the reaction H2O* + O* → 2 OH* on Ir(100) | optB88-vdW//rev-vdW-DF2 (remark: the same calculation in rev-vdW-DF2 missed its lab check; a lower minimum lies just before the saddle; the top lies below the separated reactants or products) | activation barrier from the separately adsorbed reactants -0.15 eV
a-SiO₂ with 4.1 surface OH sites per nm², band of the O-H stretch of hydrogen-bonded OH bonded to Si (the highest in wavenumber of 3 such; one mode per cell) at the reacting site after the step O-H* + SiMe3(OMe) → O-SiMe2(OMe)* + CH4, 1.5 nm² surface cell | r²SCAN+rVV10 (remark: not checked against measurements; one small patch, and a learned potential made the glass; the product may have lower forms) | infrared intensity (per cell, field normal to the surface) 12 km/mol
cadmium(II) sulfide [F4̄3m, #216], (110) cleavage, cleavage across an interplanar gap of 2.08 Å, exposing Cd and S atoms on each side | DFT (r2SCAN) (remark: on a k-mesh that may miss the band edges) | theoretical band gap (at a rigid opening of 0.15 Å) 1.51 eV | theoretical band gap (at a rigid opening of 0.3 Å) 1.48 eV | theoretical band gap (at a rigid opening of 0.45 Å) 1.45 eV | theoretical band gap (at a rigid opening of 0.56 Å) 1.44 eV | theoretical band gap (at a rigid opening of 0.6 Å) 1.43 eV | theoretical band gap (at a rigid opening of 0.8 Å) 1.40 eV
monoclinic zirconium oxide, C-Si pair (C_{O}–Si_{Zr}), charge +1, spin 1/2, on the O site with 4 Zr at a mean 2.21 Å, about C1 symmetry, nucleus: O with 1 C at 1.43 Å and 3 Zr at 2.14 to 2.41 Å, 1.43 Å from the atom with the most spin | PBEsol on HSE06 geometries (remark: this charge is never the stable one) | isotropic ¹⁷O hyperfine coupling a -6.67 MHz | axial ¹⁷O hyperfine coupling b (A∥ = a + 2b) -20.2 MHz | quadrupole coupling eQVzz/h of ¹⁷O -6.62 MHz | net spin on the atom (in its Voronoi cell) 0.120 electrons